O solute at the Σ7(0001) twist GB in hcp Ru, at interstitial sites, 2.26 atoms nm⁻² of solute
functional: r²SCAN
remark: the solute changed the boundary's structure
minimum O-Ru distance: 2.08 Å
Bader charge of the O solute: -1.03 e
GB expansion along the plane normal, referenced to the clean GB: 0.11 Å